Simulation summary

TaAl (space group P4/mmm), +2% uniaxial strain along [001] by revPBE -> E_strained − E_unstrained 3.287 meV per atom, σ (uniaxial, tension positive) 3.473 GPa
Ca2ZnO3 (space group #71), ε_biax = +3.6% in the (001) plane by PET-OMat-S (machine-learned potential) -> E_strained − E_unstrained 23.45 meV per atom, average in-plane stress (tensile positive) 7.819 GPa